Computed values

[ωB97M-V//ωB97X-D3(BJ)] gas-phase dissociation Pt(OH)(hfac)⁻ → Pt(hfac)⁻ + OH, hfac: hexafluoroacetylacetonato (remark: not checked against measurements; a ground state's spin is unsure): dissociation energy at 0 K = 4.03 eV
[ωB97M-V//ωB97X-D3(BJ)] gas-phase dissociation GaH2(hmds)⁺ → GaH(hmds) + H⁺, hmds: bis(trimethylsilyl)amido (remark: not checked against measurements): dissociation energy at 0 K = 8.85 eV
[ωB97M-V//ωB97X-D3(BJ)] gas-phase dissociation GeH2(NMe2)2⁺ → GeH2(NMe2) + NMe2⁺ (rearranged) (remark: not checked against measurements): dissociation energy at 0 K = 1.30 eV
[ωB97M-V//ωB97X-D3(BJ)] the gas-phase dissociation SeH(OSiMe3)⁻ → Se(OSiMe3)⁻ + H (remark: not checked against measurements): dissociation energy at 0 K = 1.88 eV
[ωB97M-V//ωB97X-D3(BJ)] gas-phase dissociation BMe2(CH2SiMe3)⁺ → BMe2⁺ + CH2SiMe3 (remark: not checked against measurements): dissociation energy at 0 K = 1.47 eV
[ωB97M-V//ωB97X-D3(BJ)] gas-phase dissociation Pd(NH2)(acac)⁻ → Pd(NH2)⁻ + acac, acac: acetylacetonato (remark: not checked against measurements): dissociation energy at 0 K = 3.37 eV
[ωB97M-V//ωB97X-D3(BJ)] gas-phase dissociation TiCl3(hmds)⁻ → TiCl2(hmds)⁻ + Cl, hmds: bis(trimethylsilyl)amido (remark: not checked against measurements; far from the other functionals): dissociation energy at 0 K = 4.80 eV
[ωB97M-V//ωB97X-D3(BJ)] gas-phase dissociation BCpMe2⁺ → BMe2 + Cp⁺ (remark: not checked against measurements): dissociation energy at 0 K = 4.02 eV
[ωB97M-V//ωB97X-D3(BJ)] the gas-phase dissociation Co(vtms)(CO)(NO)⁺ (rearranged) → Co(vtms)(NO) + CO⁺, vtms: vinyltrimethylsilane (remark: not checked against measurements; spin-contaminated): dissociation energy at 0 K = 8.58 eV
[ωB97M-V//ωB97X-D3(BJ)] gas-phase dissociation MgCp(SiH3)⁺ → Mg(SiH3)⁺ + Cp (remark: not checked against measurements): dissociation energy at 0 K = 1.74 eV
[ωB97M-V//ωB97X-D3(BJ)] the gas-phase dissociation Mn(SiH3)(CO)5⁺ → Mn(SiH3)(CO)4 + CO⁺ (remark: not checked against measurements; the double hybrid and the other functionals disagree): dissociation energy at 0 K = 7.61 eV
[ωB97M-V//ωB97X-D3(BJ)] the gas-phase dissociation V(vinyl)4⁻ → V(vinyl)3 + C2H3⁻ (remark: not checked against measurements): dissociation energy at 0 K = 3.62 eV